At the r2SCAN meta-GGA level, Nb6AlGaC2 in Amm2 ((010) plane strained biaxially by +3%, remaining dimensions unchanged) (remark: doubtful: the average over energy may be far from the value at the Fermi level itself, and can even change the other way) shows a density of states within about 0.2 eV of the Fermi level of 0.450 states/eV per atom. According to r2SCAN meta-GGA, Co3AgAu3 in I4mm has a density of states within about 0.2 eV of the Fermi level of 0.564 states/eV per atom, a spin polarisation near the Fermi level of -57.21 % and a largest spin moment on one atom of 2.044 μB.